At the EAM (force field) level, the (10-10) surface of hcp Ag in P63/mmc (9.9 Å film) shows a surface formation energy of 0.66 J/m2. Experimentally, Ag (Fm-3m) has a mean surface energy of 1.1 J/m² (at the melting point). According to PW91, a slab cut parallel to the (0001) plane of cobalt (Co) (about 12 Å thick) has a D(E) averaged from about 0.2 eV below to about 0.2 eV above EF of 0.894 states/eV per atom, an electron spin polarization in an energy window around EF of -64.77 % and a maximum atom-resolved spin moment of 1.668 μ_B.